DFT results

- Ga6AlP5As2 (Cm), Vac_{P}⁰ (site 5 of 5), 42-atom host supercell, chemical potentials taken from the elemental phases: DFT (LDA) (remark: doubtful: it includes the strain energy of another functional's geometry) energy of formation 4.00 eV
- HfWMo2Si8 (Cmmm), neutral Si vacancy (next to 4 Mo, 5 Si and 1 W), 24-atom cell, from the pure elements: DFT (PBEsol) energy of formation 3.20 eV
- HfSn2PtS8 (P3m1), neutral Sn-on-S antisite (site 7 of 8), 36-atom cell, from the pure elements: SevenNet-l3i5 (machine-learned potential) (remark: doubtful: it includes the strain energy of another functional's geometry) energy of formation 1.16 eV
- Tl6SI4 (P4/mnc), Vac_{I}⁰, 44-atom host supercell, chemical potentials taken from the elemental phases: DFT (r2SCAN) (remark: doubtful: a missing or small moment may come from starting with too little spin, or none) energy of formation 3.03 eV
- CuZnCr4S8 (I-4m2), neutral S-on-Cr antisite, 28-atom cell, from the pure elements: BLYP (remark: doubtful: it includes the strain energy of another functional's geometry) energy of formation 3.93 eV
- Ag3GeS4 (Pmn2_1), Vac_{Ge}⁰, 32-atom host supercell, chemical potentials taken from the elemental phases: r2SCAN+D3(BJ)-ATM (remark: doubtful: it includes the strain energy of another functional's geometry) energy of formation 2.00 eV
- MgInAl (I4mm), Mg_{Al}⁰, 27-atom host supercell, chemical potentials taken from the elemental phases: DFT (LDA) (remark: doubtful: it includes the strain energy of another functional's geometry) energy of formation -0.32 eV
- Y6As2Sb3Bi (P-1), Vac_{Y}⁰ (next to 2 As, 1 Bi and 3 Sb), 36-atom host supercell, chemical potentials taken from the elemental phases: DFT (LDA) (remark: doubtful: it includes the strain energy of another functional's geometry) energy of formation 5.25 eV
- MgIn2VO6 (R3), Mg_{In}⁰ (site 2 of 2), 40-atom host supercell, chemical potentials taken from the elemental phases: DFT (PBEsol) energy of formation -2.70 eV
- Y3Se2 (R-3m), Vac_{Y}⁰ (3-fold site), 35-atom cell, Y-rich growth conditions: DFT (PBEsol) energy of formation 2.09 eV
- SrHfPd2 (P4/mmm), Vac_{Pd}⁰, 32-atom host supercell, chemical potentials taken from the elemental phases: PET-OMAD-S (machine-learned potential) energy of formation 2.06 eV
- zincblende BePo (F-43m), H_{i}⁰, 32-atom cell, Be-rich growth conditions: DFT (PBEsol) energy of formation 2.15 eV